First-principles data

monoclinic (P21/c) ZrO2 with La on 3.12% of cation sites and H on 1.56% of anion sites (0 GPa, Zr31LaO63H quasirandom supercell, single configuration) was studied in HSE06, where its mean static permittivity (at fixed strain) equals 19.6, its lowest principal static permittivity (at fixed strain) equals 16.5, its middle principal static permittivity (at fixed strain) equals 20.4 and its highest principal static permittivity (at fixed strain) equals 21.9.